Computed values

At the r²SCAN level, Li3PuS4 (P2/c, monoclinic) shows a mean Bader charge (Li) of 0.90 e, a mean Bader charge (Pu) of 1.94 e and a mean Bader charge (S) of -1.16 e.

According to r²SCAN+rVV10, copper germanium telluride (Cu2GeTe3) (Imm2, orthorhombic) has a mean Bader charge (Cu) of 0.19 e, a mean Bader charge (Ge) of 0.39 e and a mean Bader charge (Te) of -0.26 e.

According to r²SCAN, RbMgCl3·6H2O (C2/c, monoclinic) has a mean Bader charge (Rb) of 0.87 e, a mean Bader charge (Mg) of 1.79 e, a mean Bader charge (O) of -1.28 e, a mean Bader charge (H) of 0.62 e and a mean Bader charge (Cl) of -0.79 e.

According to r²SCAN, Ti4Pd2Zn (R-3m, rhombohedral) has a mean Bader charge (Ti) of 0.74 e, a mean Bader charge (Pd) of -1.41 e and a mean Bader charge (Zn) of -0.14 e.

According to r²SCAN+rVV10, RbZnInCl6 (P-31c, trigonal) has a mean Bader charge (Rb) of 0.89 e, a mean Bader charge (Zn) of 1.24 e, a mean Bader charge (In) of 1.76 e and a mean Bader charge (Cl) of -0.65 e.

According to r²SCAN+rVV10, TaNb2Se4S2 (Cm, monoclinic) has a mean Bader charge (Ta) of 1.89 e, a mean Bader charge (Nb) of 1.51 e, a mean Bader charge (Se) of -0.75 e and a mean Bader charge (S) of -0.96 e.

According to r²SCAN+rVV10, NaSr2Cd2Sb3 (Pnma) has a mean Bader charge (Na) of 0.84 e, a mean Bader charge (Sr) of 1.40 e, a mean Bader charge (Cd) of 0.12 e and a mean Bader charge (Sb) of -1.30 e.

At the r²SCAN level, TiTaZn2 (P4/mmm, tetragonal) shows a mean Bader charge (Ti) of 1.03 e, a mean Bader charge (Ta) of 0.53 e and a mean Bader charge (Zn) of -0.78 e.

According to r²SCAN, SmNiB4 (I4/mmm) has a mean Bader charge (Sm) of 1.73 e, a mean Bader charge (Ni) of -0.09 e and a mean Bader charge (B) of -0.41 e.

According to r²SCAN, Y4ScMg3 (P4/mmm, tetragonal) has a mean Bader charge (Y) of 0.86 e, a mean Bader charge (Sc) of -0.69 e and a mean Bader charge (Mg) of -0.91 e.

According to r²SCAN, Ba2AuIn4Ga3 (P-4m2, tetragonal) has a mean Bader charge (Ba) of 1.26 e, a mean Bader charge (Au) of -1.00 e, a mean Bader charge (In) of -0.06 e and a mean Bader charge (Ga) of -0.43 e.

According to r²SCAN+U, KFeCl2F (P4/mmm, tetragonal) has a mean Bader charge (K) of 0.87 e, a mean Bader charge (Fe) of 1.48 e, a mean Bader charge (Cl) of -0.77 e and a mean Bader charge (F) of -0.81 e.